Calculations on the (111) surface of L12 Ni3Fe (Pm-3m) (film thickness 4.0 Å) with PBEsol yield a spin polarisation near the Fermi level of -76.23 % and a largest spin moment on one atom of 2.823 μB.
Calculations on copper incorporated on the nickel sublattice in C1b MnNiSb (doped with 25% copper) with r2SCAN (remark: doubtful: the average over energy may be far from the value at the Fermi level itself, and can even change the other way) yield a spin polarisation near the Fermi level of 69.86 %.
Calculations on the (110) surface of fct iron platinum (film thickness 9.5 Å) with WC (remark: doubtful) yield a spin polarisation near the Fermi level of -51.52 %.
With PBEsol, we obtain for the (111) surface of bcc iron (Im-3m) (film thickness 7.2 Å) a spin polarisation near the Fermi level of 1.59 % and a largest spin moment on one atom of 2.751 μB.
Calculations on CoAuCuIn (F-43m) with LDA (remark: doubtful) yield a spin polarisation near the Fermi level of -6.71 % and a largest spin moment on one atom of 0.143 μB.
Calculations on the (111) surface of L12 PtFe3 (film thickness 8.5 Å) with PBEsol (remark: doubtful) yield a spin polarisation near the Fermi level of -59.53 %.